Calculated properties

According to GGA-PBEsol, corundum-type Mg4Ta2O9 (P-3c1) (+3% biaxial strain in the (11-20) plane, other dimensions held) has a mean electron mass of 1.23 m_e.
At the r²SCAN+D3(BJ) level, C8H18N2Te4 (#12) (ε_biax = -0.75% in the (100) plane) shows a mean electron mass of 1.34 m_e.
According to rVV10, C12H18Cd2Cl4N6S2 (#2) has a mean electron mass of 2.42 m_e.
At the TASK level, orthorhombic MgSiN2 (Pna21) (+1.6% uniaxial strain along [001]) shows a mean electron mass of 0.37 m_e.
At the DFT-LDA level, Na2ScBiSe2S2 (#10) (remark: doubtful) shows a mean electron mass of 0.75 m_e.
At the r²SCAN level, ordered CdS0.25Se0.75 (#25) shows a mean electron mass of 0.11 m_e.
At the GGA-PBEsol level, ScAgV2O7 (C2) shows a mean electron mass of 1.86 m_e.
At the r²SCAN+rVV10+SOC level, lutetium pyrosilicate (Lu2Si2O7) (#12) (shear strain of +2.25% between the [001] and [010] directions) shows a mean electron mass of 0.48 m_e.
At the DFT-LDA level, Ag2MgZrSeS3 (#6) shows a mean electron mass of 0.49 m_e.
According to HSE06+D3, TlInCl6 (C2) (-3.6% biaxial strain in the (001) plane, other dimensions held) has a mean electron mass of 0.81 m_e.
At the r²SCAN+D3(BJ) level, WMo2Se4Te2 (#156) shows a mean electron mass of 0.68 m_e.
According to SCAN, CoGaO3 (#194) has a mean electron mass of 1.91 m_e.